Computed values

We ran r2SCAN+rVV10 on Rb2HgSe2 (space group Ibam) and found that its mean Bader charge on rubidium atoms is 0.80 e, its mean Bader charge on mercury atoms is 0.31 e and its mean Bader charge on selenium atoms is -0.96 e.
When UCr₂Ba₄S₉ (space group P321) is calculated with r2SCAN+rVV10, the mean Bader charge on barium atoms is 1.50 e, the mean Bader charge on chromium atoms is 1.39 e, the mean Bader charge on uranium atoms is 2.04 e and the mean Bader charge on sulfur atoms is -1.20 e.
When AgCuTiS3 (space group P21/m) is calculated with r2SCAN, the mean Bader charge on silver atoms is 0.52 e, the mean Bader charge on copper atoms is 0.49 e, the mean Bader charge on titanium atoms is 1.83 e and the mean Bader charge on sulfur atoms is -0.95 e.
When Rh₂ScP₂ (space group I4/mmm) is calculated with r2SCAN, the mean Bader charge on scandium atoms is 1.65 e, the mean Bader charge on rhodium atoms is -0.38 e and the mean Bader charge on phosphorus atoms is -0.45 e.
When Ba2Sr3Al6 (space group P-6m2) is calculated with r2SCAN, the mean Bader charge on barium atoms is 1.03 e, the mean Bader charge on strontium atoms is 1.24 e and the mean Bader charge on aluminum atoms is -0.96 e.
We ran r2SCAN on Y₂FrF₇ (space group Cmmm) and found that its mean Bader charge on francium atoms is 0.95 e, its mean Bader charge on yttrium atoms is 2.41 e and its mean Bader charge on fluorine atoms is -0.82 e.
We ran r2SCAN on Ho3TaO7 (space group C2221) and found that its mean Bader charge on holmium atoms is 2.22 e, its mean Bader charge on tantalum atoms is 3.04 e and its mean Bader charge on oxygen atoms is -1.38 e.
We ran r2SCAN+U on MnK₂Cl₆ (space group Fm3̄m) and found that its mean Bader charge on potassium atoms is 0.89 e, its mean Bader charge on manganese atoms is 1.66 e and its mean Bader charge on chlorine atoms is -0.57 e.
When ordered Ba₁.₅Sr₁.₅Ge₂ (space group Amm2) is calculated with r2SCAN, the mean Bader charge on barium atoms is 1.07 e, the mean Bader charge on strontium atoms is 1.10 e and the mean Bader charge on germanium atoms is -1.55 e.
When Al₄BaTe₇ (space group Pc) is calculated with r2SCAN+rVV10, the mean Bader charge on barium atoms is 1.51 e, the mean Bader charge on aluminum atoms is 1.98 e and the mean Bader charge on tellurium atoms is -1.35 e.
We ran r2SCAN+rVV10 on C₁₃H₆CrO₅ (space group P1̄) and found that its mean Bader charge on chromium atoms is 1.20 e, its mean Bader charge on hydrogen atoms is 0.13 e, its mean Bader charge on carbon atoms is 0.30 e and its mean Bader charge on oxygen atoms is -1.19 e.
When ordered Y₂Sn₀.₅Ge₀.₅N (space group P6̄m2) is calculated with r2SCAN, the mean Bader charge on yttrium atoms is 1.69 e, the mean Bader charge on tin atoms is -1.25 e, the mean Bader charge on germanium atoms is -1.42 e and the mean Bader charge on nitrogen atoms is -2.04 e.
When InIrNb (space group P6̄2m) is calculated with r2SCAN, the mean Bader charge on niobium atoms is 1.12 e, the mean Bader charge on iridium atoms is -1.38 e and the mean Bader charge on indium atoms is 0.25 e.
When PdPtS2 (space group Pmna) is calculated with r2SCAN, the mean Bader charge on palladium atoms is 0.41 e, the mean Bader charge on platinum atoms is 0.30 e and the mean Bader charge on sulfur atoms is -0.35 e.
We ran r2SCAN+rVV10 on PuErI₆ (space group R3̄) and found that its mean Bader charge on erbium atoms is 1.92 e, its mean Bader charge on plutonium atoms is 1.78 e and its mean Bader charge on iodine atoms is -0.62 e.
When Fe₃Ta₂Sc (space group P4/mmm) is calculated with r2SCAN, the mean Bader charge on scandium atoms is 1.41 e, the mean Bader charge on tantalum atoms is 0.84 e and the mean Bader charge on iron atoms is -1.03 e.
We ran r2SCAN+rVV10 on BiY₃Te (space group Pnma) and found that its mean Bader charge on yttrium atoms is 1.26 e, its mean Bader charge on bismuth atoms is -1.96 e and its mean Bader charge on tellurium atoms is -1.81 e.
We ran r2SCAN on ThCr2Ge2 (space group I4/mmm) and found that its mean Bader charge on thorium atoms is 1.68 e, its mean Bader charge on chromium atoms is 0.45 e and its mean Bader charge on germanium atoms is -1.29 e.
We ran r2SCAN+U on ScFeO₃ (space group P6₃/mmc) and found that its mean Bader charge on iron atoms is 1.89 e, its mean Bader charge on scandium atoms is 2.13 e and its mean Bader charge on oxygen atoms is -1.34 e.
We ran r2SCAN on RuLa₂Ca (space group R3̄m) and found that its mean Bader charge on calcium atoms is 0.06 e, its mean Bader charge on lanthanum atoms is 0.82 e and its mean Bader charge on ruthenium atoms is -1.71 e.
When CH4N8O4 (space group Pc) is calculated with r2SCAN+rVV10, the mean Bader charge on carbon atoms is 1.77 e, the mean Bader charge on hydrogen atoms is 0.55 e, the mean Bader charge on oxygen atoms is -0.52 e and the mean Bader charge on nitrogen atoms is -0.24 e.
When Zn₄CuPt₁₅ (space group P4/mmm) is calculated with r2SCAN, the mean Bader charge on platinum atoms is -0.25 e, the mean Bader charge on copper atoms is 0.52 e and the mean Bader charge on zinc atoms is 0.82 e.
We ran r2SCAN on Al₃FeLa₃Ge₂ (space group P6̄2m) and found that its mean Bader charge on lanthanum atoms is 1.34 e, its mean Bader charge on iron atoms is -1.22 e, its mean Bader charge on aluminum atoms is 0.20 e and its mean Bader charge on germanium atoms is -1.70 e.
We ran r2SCAN on Zn₃Pd₂Ni (space group P3̄m1) and found that its mean Bader charge on nickel atoms is -0.14 e, its mean Bader charge on palladium atoms is -0.54 e and its mean Bader charge on zinc atoms is 0.40 e.